SrHfO3 perovskite (1 In replacing Hf, 1 H interstitial, 8-f.u. cell), relaxed to zero stress, lowest-energy configuration sampled, SG P1 by r2SCAN+rVV10 (remark: not checked against measurements) → effective coordination number of Hf 6, largest displacement of Hf from its ideal site 0.12 Å, mean bond length of In 2.137 Å, shortest bond of In 2.068 Å, effective coordination number of In 5.9, largest displacement of In from its ideal site 0.14 Å